compound; system; functional; remark; number of contacts from film O to electrode Ru, normalized by interface area [per nm²]; d_min(O_film–Ru_electrode) [Å]; ⟨d⟩ of O(film)–Ru(electrode) contacts [Å]; number of contacts from film Hf to electrode O, normalized by interface area [per nm²]; d_min(Hf_film–O_electrode) [Å]; ⟨d⟩ of Hf(film)–O(electrode) contacts [Å]
(001)-oriented polar orthorhombic Hf₀.₅Zr₀.₅O₂ (space group Pca2_1) between short-circuited oxygen-terminated RuO₂(100) electrodes; 8 cation planes thick, ordered alloy, rutile RuO2 strained to fit the film, abrupt single-domain model, polarization counted from cubic fluorite, with 1/2 O added for each outermost cation at its top interface, polarized toward the top interface, at the interface that the polarization points toward; r²SCAN+rVV10; "not checked against measurements; the film reconstructed here"; 7.6; 1.75; 1.89; 5.0; 2.18; 2.36